[PET-OMat-S (machine-learned potential)] Sc6Co2Ni3Pt (I4mm): energy of formation = -0.6 eV/atom
[r2SCAN meta-GGA] tetragonal GaYSr (I4/mmm, tetragonal): energy of formation = -0.4 eV/atom
[SevenNet-l3i5 (machine-learned potential)] hexagonal Ti3La (P-6m2, hexagonal): lowest optical phonon at the zone centre (negative if imaginary) = 26.46 cm⁻¹
[DFT (PBEsol)] Cs2HfI6 (Fm-3m) (remark: without LO-TO splitting): top optical phonon = 151 cm-1